{"formula": "bare W(110) versus 4H-SiC(0001), with one H on each top Si atom", "case": "initial uptake of tetrakis(dimethylamido)hafnium after the inhibitor (dimethylamino)trimethylsilane (100 Pa; a full layer wherever it stays), precursor gas at 10 Pa", "xc": "transition-state theory on r2SCAN+rVV10 (no better than guessing on published processes)", "remark": "this method missed its lab check on sticking probabilities; first steps on ideal surfaces, not a film's selectivity; this approach missed its lab check on selectivity; uptake on H-terminated SiC is rough; uptake on W(110) may be too high", "log10 of the uptake rate on W(110) over that on H-terminated SiC (150 °C)": 3.0, "log10 of the uptake rate on W(110) over that on H-terminated SiC (250 °C)": 2.1, "log10 of the uptake rate on W(110) over that on H-terminated SiC (350 °C)": 1.6}